According to r²SCAN, a Zn atom (bonded to 4 O at 1.92 to 2.06 Å) in In-Zn-O in the amorphous phase (In:Zn at. ratio 1:3) (quenched structure 7, no defects) (remark: such values missed their lab check; a learned potential made the glass) has a quadrupole coupling C_Q of ⁶⁷Zn of -19.0 MHz and a field-gradient asymmetry η of 0.47.
At the LAK on r2SCAN geometries level, a Zn atom (bonded to 5 O; 3.30 Å from the defect) at an O vacancy (charge 0; the missing O was bonded to 3 Ga; nearest metals Ga at 1.2 Å, Ga at 1.7 Å, Ga at 2.6 Å, Ga at 3.1 Å and Ga at 3.1 Å) in amorphous Ga-Zn oxide (Ga:Zn = 5:1) (remark: such values missed their lab check; a learned potential made the glass; includes a lasting rearrangement of the glass; the sign means little, as η is near 1) shows a quadrupole coupling C_Q of ⁶⁷Zn of 12.4 MHz.